Computed values

MgB2O4 in C2/c, at 300 K; r²SCAN; a-axis phonon thermal conductivity κ_ph: 16 W/(m·K); b-direction phonon thermal conductivity k_ph: 20 W/(m·K); lattice thermal conductivity along the c axis: 30 W/(m·K)
orthorhombic ZnCaSrSbAs in Cmc21, no. 36, at 300 K; r2SCAN+rVV10; lattice thermal conductivity κ_L: 1.9 W/(m·K); monoisotopic lattice thermal conductivity: 1.9 W/(m·K); κ_L at 100 nm grain size: 1.4 W/(m·K); lattice thermal diffusivity (D_lat): 1.3 mm²/s; isochoric heat capacity per unit volume: 1.49 MJ/(m³ K); heat-capacity-weighted anharmonic linewidth (% of frequency): 2.3
Sr3ScIrO6 in R-3c, at 300 K; r²SCAN; a-axis phonon thermal conductivity κ_ph: 4.9 W/(m·K); b-direction phonon thermal conductivity k_ph: 4.9 W/(m·K); lattice thermal conductivity along the c axis: 9.0 W/(m·K)
monoclinic scandium sesquitelluride in P21/m, no. 11, at 600 K; r2SCAN+rVV10; a-axis phonon thermal conductivity κ_ph: 1.3 W/(m·K); b-direction phonon thermal conductivity k_ph: 2.3 W/(m·K); lattice thermal conductivity along the c axis: 1.3 W/(m·K)